DFT results

| Formula | Space group | Method | G [GPa] | Young's modulus [GPa] | Transverse contraction ratio | Density [g/cm³] | Bulk modulus [GPa] | Universal anisotropy index (5G_V/G_R + K_V/K_R − 6) |
|---|---|---|---|---|---|---|---|---|
| Au5PdMg6 | Immm, orthorhombic | r²SCAN | 34.0 | 91.2 | 0.34 | 9.97 | 94.8 | 2.6 |